Simulation summary

Formula	System	Functional	Remark	Result
an N vacancy near the interface of Si3N4 on the polar faces of GaN	5.3 Å into the amorphous Si3N4 from interface 2, the N face, (000-1), of GaN against Si3N4, at a site bonded to 3 Si	HSE06	one site in one model; a metastable level; includes a wider rearrangement of the stack; the defect moves or rebonds away from this site; this method missed its lab check	+2/+1 trap level above the GaN valence band edge 1.14 eV; (+2/+1) charge transition level below the CBM of GaN 2.07 eV; thermodynamic transition level ε(+2/+1) relative to the valence band maximum of amorphous Si₃N₄ 0.71 eV; (+2/+1) charge transition level below the CBM of amorphous Si₃N₄ 3.74 eV
gaseous SiEt2Cl2	name: dichlorodiethylsilane	ωB97X-D3(BJ)	-	Si(center)–C(ligand) distance 1.854 angstrom; Si(center)–Cl(ligand) distance 2.058 angstrom; θ_C-Si-C 114 deg; carbon–silicon–chlorine angle 109 deg; θ_Cl-Si-Cl 107 deg
bare non-crystalline InGaZnO₄	Cl atom (bonded to Ga of the surface) of reacted BCl3 (split into BCl2 (on O and Zn) and Cl (on Ga)), coverage 0.86 per nm²	r2SCAN on r2SCAN+rVV10 geometries	one small patch, and a learned potential made the glass; other products may be lower	ground-state QTAIM charge of Cl -0.57 e; atoms-in-molecules (AIM) charge on Cl with the core vacancy present and its charge counted 0.12 e; Bader electrons gained by the adsorbate upon core-hole creation (overestimates the charge transfer) 0.27
OH-terminated amorphous TiO₂ (4.1 OH nm⁻²)	trimethoxy(propyl)silane adsorbed, 1.46 nm² cell	transition-state theory on rev-vdW-DF2//r2SCAN+rVV10	not checked against measurements; one patch of a glass that a learned potential made	Arrhenius activation energy of molecular desorption at 250 °C 1.06 eV; common logarithm of k_des in s⁻¹ for the molecularly adsorbed species leaving intact at 150 °C 7.8; common logarithm of k_des in s⁻¹ for the molecularly adsorbed species leaving intact at 250 °C 10.2; common logarithm of k_des in s⁻¹ for the molecularly adsorbed species leaving intact at 350 °C 11.9; common logarithm of k_des in s⁻¹ for the molecularly adsorbed species leaving intact at 450 °C 13.0
freestanding HfO₂ membrane with (111) faces and 5 cation layers, derived from the polar oIII polymorph (Pca2_1)	polar axis c, with 1 NH3 taken up on each face per 45 Å² cell	r2SCAN on r2SCAN+rVV10 geometries	not checked against measurements	parent-crystal ΔE vs. bulk monoclinic (P21/c) 61.7 meV per cation
(101) face of α-cristobalite (SiO₂) bearing 4.9 NH₂ groups per square nanometer	reaction BuSH → SBu* + H* (by S-H scission, opening one of the surface's Si-O bonds; BuSH = butanethiol), 1.63 nm² cell	ωB97M-V//r2SCAN+rVV10	r2SCAN+rVV10 missed its lab check on barriers; the slab has a lower form; the surface is metastable, as it has a lower form	ΔE‡ (from the adsorbed state) 2.01 eV; energy of the transition state with respect to the separated reactants 1.32 eV
an adlayer of CH3C on Ru(0001)	1.02 nm² cell	r2SCAN+rVV10//rev-vdW-DF2	a forced packing, past saturation	average formation energy per adsorbate with respect to CH₄ and H₂ gases, 12.8 adsorbates/nm² 2.08 eV
amorphous 2:3:1 indium-gallium-zinc oxide	O atom (bonded to 1 In, 1 Ga and 1 Zn; 3.28 Å from the defect) at an O vacancy holding one H (charge -1; as H on metal; the missing O was bonded to 1 In, 2 Ga and 1 Zn; nearest metals Zn at 1.5 Å, Ga at 1.8 Å, Ga at 2.1 Å, Zn at 2.6 Å and In at 3.6 Å)	r²SCAN	not checked against measurements; a learned potential made the glass; metals trap two of the electrons, and in HSE06 such forms are almost never as stable as charge +1; without the cell's charged background, about 0.2 eV higher per unit of positive charge; with the core hole its sign may differ	O 1s XPS binding energy shift (initial-state approximation) referenced to the mean of all O sites in the defect-free film -0.09 eV; O 1s binding energy shift in the initial-state approximation, relative to the same atom without the defect -0.26 eV
bare W(110)	ordered monolayer of the thiol C11H24S (R-SH → RS* + ½ H2, R = undecyl), 3.54 molecules per nm², 1 per cell	r2SCAN+rVV10 on rev-vdW-DF2 geometries	not checked against measurements	average reaction energy per adsorbate (uncoated surface and gas as reference, negative = favourable) -3.48 eV; substrate work function before coating 5.01 eV
otherwise H-covered Si(110)	band of the bend of SiH bonded to three Si (4 modes per cell) at the reacting site before the step SiH2Cl2(g) → SiHCl2* + H* (at two bonded surface atoms (bare Si and bare Si)), 1.3 nm² cell	PBEsol	not checked against measurements; rough, from few k-points	IR intensity per cell summed over both in-plane directions 1100 km/mol
amorphous Si₃N₄, surface groups: 4.3 NH₂/nm² + 4.3 NH/nm²	tetrakis(dimethylamido)molybdenum adsorbed, 1.16 nm² cell	r2SCAN+rVV10	not checked against measurements; one patch of a glass that a learned potential made; the reference surface relaxed to a lower form; the slab has a lower form	adsorption energy for molecular (undissociated) adsorption, negative if favourable -0.83 eV
bare Cu(100)	ordered monolayer of the sulfonic acid C12H26O3S (R-SO3H → RSO3* + ½ H2, R = dodecyl)	optB88-vdW on rev-vdW-DF2 geometries	this kind of calculation missed its lab check	grafting density giving the lowest per-molecule energy (of 3.94, 4.51 and 5.26) 4.51 molecules/nm²